- AuAg5Te8 (#82), neutral Au self-interstitial, 28-atom cell: r²SCAN largest displacement of a host atom 0.104 Å
- MgCd6Te7 (#44), neutral Mg self-interstitial, 28-atom cell: r²SCAN largest displacement of a host atom 1.977 Å
- Sc6NiGa2 (#189), neutral Sc vacancy defect (14-fold site), 27-atom cell: r²SCAN largest displacement of a host atom 0.357 Å
- La6Ge2Te3S (#2), neutral La self-interstitial, 36-atom cell: r²SCAN largest displacement of a host atom 0.403 Å
- Y4FeGa12 (Im-3m), neutral Y interstitial, 34-atom cell: r²SCAN largest displacement of a host atom 3.012 Å
- Bi3InTe6 (#36), neutral H interstitial, 40-atom cell: r²SCAN largest displacement of a host atom 0.745 Å
- SrMgPd5P2 (P4/mmm), neutral Mg interstitial, 36-atom cell: r²SCAN largest displacement of a host atom 1.154 Å
- La2CuAl3 (P63/mmc), neutral Al interstitial, 36-atom cell: r²SCAN largest displacement of a host atom 1.543 Å
- CaSb2O4 (C2/m), neutral Li interstitial, 28-atom cell: r2SCAN+D3(BJ) largest displacement of a host atom 0.440 Å
- Ta3MoSi2 (Fmm2), neutral H interstitial, 36-atom cell: r²SCAN largest displacement of a host atom 0.061 Å
- BiSF (P63mc), neutral S interstitial, 24-atom cell: r²SCAN (remark: doubtful: the cells may differ in a second way, such as a distortion that only some of them made, so their differences needn't come from the stated change) largest displacement of a host atom 2.132 Å
- Ta2CN (#187), neutral N self-interstitial, 32-atom cell: r²SCAN largest displacement of a host atom 1.942 Å